DFT results

Within r²SCAN0, CuFeC2O6 (space group R-3) is found to have a theoretical energy gap of 1.54 eV.
Fe4Co5Pd (space group Cmmm) was studied in PBEsol, where its theoretical energy gap equals 0.00 eV.
Within mBJ, Cu4TiS4 (space group I-42m) (at 10 GPa) is found to have a theoretical energy gap of 1.68 eV.
Within PBE+D3(BJ), cesium bromide (CsBr) (space group Pm-3m) (on the lattice of CsCl) is found to have a theoretical energy gap of 4.74 eV. When unstrained CsBr (Pm-3m) is measured, the band gap is 7.18 eV.
Within PW91, MnCoPd3Ni3 (space group P-4m2) (+3% biaxial strain in the (100) plane, other dimensions held) is found to have a theoretical energy gap of 0.00 eV.
Within HSE06, Bi2RuAlO6 (space group P4/mmm) (at 8 GPa) is found to have a theoretical energy gap of 0.00 eV.
Within B3LYP, CuAu-I-type GaSb0.5As0.5 (+0.75% biaxial strain in the (100) plane) (remark: doubtful: the run may have ended in a false, metastable or unconverged electronic or spin state) is found to have a theoretical energy gap of 0.16 eV. Measurements on unstrained GaSb0.5As0.5 (alloy, F-43m) find a band gap of 0.81 eV.
B2 AuMg (space group Pm-3m) was studied in r²SCAN, where its theoretical energy gap equals 0.00 eV.
LiFe6Ga4 (space group R-3m) (-4.5% biaxial strain in the (0001) plane) was studied in PBE, where its theoretical energy gap equals 0.00 eV.
Within PBE, TlNa2 (space group P6/mmm) is found to have a theoretical energy gap of 0.00 eV.
TlHg3O2 (space group Pmma) was studied in r²SCAN+rVV10, where its theoretical energy gap equals 0.00 eV.
Within HSE06, Zn2GeHfO6 (space group R3) (-0.8% biaxial strain in the (0001) plane) is found to have a theoretical energy gap of 4.70 eV.
Al3P2As (space group Imm2) was studied in r²SCAN, where its theoretical energy gap equals 1.80 eV.
Sb2AsPO10 (space group C2) (-2.25% uniaxial strain along [001], other dimensions held) was studied in HSE06@PBE, where its theoretical energy gap equals 4.05 eV.
Within HSE06, a two-dimensional structure of AsSbSeTe2 is found to have a theoretical energy gap of 1.01 eV.
Within PBEsol, a sheet of AlN (+1.6% uniaxial strain along a shortest lattice vector) is found to have a theoretical energy gap of 2.93 eV.